crystal	symmetry	functional	result
CuPt-ordered Ga0.5Al0.5As	-	GFN1-xTB (tight binding)	average volume per atom 23 Å^3/atom
CdNiSeTe	Cm	PBEsol	theoretical density 6.290 g/cm3; mean nearest-neighbor separation 2.408 Å; lattice constant a 6.995 Å; b 4.049 Å; length of lattice vector c 7.414 Å; ∠(a, c) of the conventional cell 108.3 degrees